Calculated properties

PBE0@PBE run on Ge2 Hf1 O8 Zr1 in I-4m2, (001) in-plane biaxial strain of -4.5% finished: computed band gap = 6.92 eV
DFT (LDA) run on C2 Ge4 Si5 Sn1 in Cm, +0.8% [100] uniaxial strain finished: computed band gap = 0.00 eV
rVV10 run on Ge1 S4 Sb1 Sc1 in R3m finished: computed band gap = 0.37 eV
hybrid DFT (HSE06) run on Li7 O6 Sb1 in R3 finished: computed band gap = 5.51 eV
DFT (LDA) run on ScBSb2 in Pmma finished: computed band gap = 0.00 eV
PBE+D3(BJ) run on Mo2S3Te in P-6m2, +1% biaxial strain in the (0001) plane finished: computed band gap = 0.00 eV
DFT (r2SCAN) run on L10 FePd in P4/mmm, at 2.5 GPa finished: computed band gap = 0.00 eV
DFT (LDA) run on Li2 Nb1 O6 Sb1 in R3, lattice fixed to that of Li2NbBiO6 finished: computed band gap = 2.99 eV
SCAN run on Cs1 Cu2 I3 in Cmcm, (010) in-plane biaxial strain of +0.75% finished: computed band gap = 2.52 eV
DFT (PBE) run on Ba6 C1 N2 Te1 in P-6m2 finished: computed band gap = 0.00 eV
DFT (r2SCAN) run on Se1 Te2 Zn3 in P3m1, (0001) in-plane biaxial strain of +1% finished: computed band gap = 1.18 eV
AM05 run on Ag1 Br1 F1 Na1 in R3m finished: computed band gap = 1.26 eV
LAK run on Al1 N3 Sc1 Y1 in P3m1, -0.8% [1-100] uniaxial strain finished: computed band gap = 0.99 eV
hybrid DFT (HSE06) run on Al1 Cu2 In1 O4 in P-3m1, (0001) in-plane biaxial strain of -1.6% finished: computed band gap = 2.11 eV
HSE06@PBE run on O8 Si3 Sn1 in C2/m finished: computed band gap = 5.37 eV
DFT (PBEsol) run on H2 Mg1 Mo1 O5 in P-1 finished: computed band gap = 4.00 eV